Calculated properties

Formula, Symmetry, Functional, Remark, Result, lab value
NaNiF3, Pm-3m, r2SCAN+U, -, highest magnetic moment on any atom 1.72 Bohr magnetons; magnetic polarization J 0.00 T; energetic preference for ferromagnetism over the lowest-lying alternative ordering -84 meV per magnetic atom, "NaNiF3 (perovskite, Pnma): ordered moment 2.2 μB (for Ni, neutron diffraction); NaNiF3 (phase not stated): saturation moment per atom 0.0118 μB (in a saturating field, 77 K, weak ferromagnetic moment of canted antiferromagnet)"
YMnPt, P4/nmm, r²SCAN, -, highest magnetic moment on any atom 4.11 Bohr magnetons; magnetic polarization J 0.00 T; magnitude of the spin polarisation of the Fermi-level density of states 0.0 %; energetic preference for ferromagnetism over the lowest-lying alternative ordering -92 meV per magnetic atom, -
NaCo2O4, P2_1/m, GGA-PBEsol, the magnetic order is undecided, highest magnetic moment on any atom 0.40 Bohr magnetons; magnetic polarization J 0.00 T; magnitude of the spin polarisation of the Fermi-level density of states 0.0 %; energetic preference for ferromagnetism over the lowest-lying alternative ordering -1 meV per magnetic atom, "Na0.5CoO2 (alloy, Pmmn): ordered moment 0.34 μB (for Co, Co1 site (larger moment), low temperature, neutron diffraction)"
V3SiO6, P-1, r2SCAN+U, -, highest magnetic moment on any atom 2.03 Bohr magnetons; magnetic polarization J 0.00 T; energetic preference for ferromagnetism over the lowest-lying alternative ordering -65 meV per magnetic atom, -
CsBaCrF6, P6_3mc, r2SCAN+U, the magnetic order is undecided, highest magnetic moment on any atom 2.39 Bohr magnetons; magnetic polarization J 0.24 T; energetic preference for ferromagnetism over the lowest-lying alternative ordering 0.0 meV per magnetic atom, -
CuFeVO5, C2/c, r2SCAN+U, -, highest magnetic moment on any atom 3.97 Bohr magnetons; magnetic polarization J 0.00 T; energetic preference for ferromagnetism over the lowest-lying alternative ordering -71.2 meV per magnetic atom, -
CdFeF4, I41, r2SCAN+U, -, highest magnetic moment on any atom 3.44 Bohr magnetons; magnetic polarization J 0.00 T; energetic preference for ferromagnetism over the lowest-lying alternative ordering -3 meV per magnetic atom, -
Zr5VSb3, P6_3/mcm, r²SCAN, -, highest magnetic moment on any atom 2.04 Bohr magnetons; magnetic polarization J 0.00 T; magnitude of the spin polarisation of the Fermi-level density of states 0.0 %; energetic preference for ferromagnetism over the lowest-lying alternative ordering -107 meV per magnetic atom, -
YMnFeO4, C2/m, r²SCAN, -, highest magnetic moment on any atom 3.75 Bohr magnetons; magnetic polarization J 0.00 T; energetic preference for ferromagnetism over the lowest-lying alternative ordering -199 meV per magnetic atom, -
FeSe, Pnma, r²SCAN, -, highest magnetic moment on any atom 3.22 Bohr magnetons; magnetic polarization J 0.00 T; magnitude of the spin polarisation of the Fermi-level density of states 0.0 %; energetic preference for ferromagnetism over the lowest-lying alternative ordering -200 meV per magnetic atom, -
Ba2FeSbO6, P4/mmm, HSE, -, highest magnetic moment on any atom 4.01 Bohr magnetons; magnetic polarization J 0.00 T; energetic preference for ferromagnetism over the lowest-lying alternative ordering -110 meV per magnetic atom, -
SrIrF7, C2/m, r²SCAN, -, highest magnetic moment on any atom 0.85 Bohr magnetons; magnetic polarization J 0.00 T; energetic preference for ferromagnetism over the lowest-lying alternative ordering -1 meV per magnetic atom, -
Pm2Ac3AsS3, P3m1, r2SCAN+rVV10, 4f moments left out; the magnetic order is undecided, highest magnetic moment on any atom 0.16 Bohr magnetons; magnetic polarization J 0.06 T; magnitude of the spin polarisation of the Fermi-level density of states 4 %; energetic preference for ferromagnetism over the lowest-lying alternative ordering -1 meV per magnetic atom, -
CoMo4O6(OH)2, C2, r2SCAN+U, -, highest magnetic moment on any atom 2.53 Bohr magnetons; magnetic polarization J 0.00 T; energetic preference for ferromagnetism over the lowest-lying alternative ordering -162 meV per magnetic atom, -
BaCr2O4, P21/m, r²SCAN, -, highest magnetic moment on any atom 2.38 Bohr magnetons; magnetic polarization J 0.00 T; energetic preference for ferromagnetism over the lowest-lying alternative ordering -35 meV per magnetic atom, -
MnFeF5, P321, r2SCAN+U, -, highest magnetic moment on any atom 4.06 Bohr magnetons; magnetic polarization J 0.00 T; energetic preference for ferromagnetism over the lowest-lying alternative ordering -95 meV per magnetic atom, -